DFT results

[r2SCAN+rVV10] hydroxylated monoclinic ZrO2(-111), with 4.5 bridging OH per nm², surface O atom (bonded to 3 Zr, and to Zr of the adsorbate; 0.7 Å below the adsorbate-free surface's top heavy atom) beside the adsorbed product of the step (O)2Zr(C5H5)(NMe2)* + H2O → (O)2Zr(C5H5)(OH)* + HNMe2 (earlier: ZrCp(NMe2)3 binds at O-H and loses NMe2 as HNMe2, then the grafted group loses NMe2 as HNMe2 to another O-H), coverage 0.75 per nm² (remark: the product may have lower forms): shortest O–Zr bond length = 2.14 angstrom, largest bonded O–Zr distance = 2.35 angstrom, O(surface)-Zr(adsorbate) bond distance = 2.25 angstrom